Computed values

Formula, Space group, Functional, Density of electronic states g(E) within roughly 0.2 eV on either side of the Fermi level [states/eV per atom], Mean magnitude of the group velocity on the Fermi surface [10⁵ m/s]
nickel monogermanide (NiGe), #59, GGA-PBEsol, 0.324, 5.863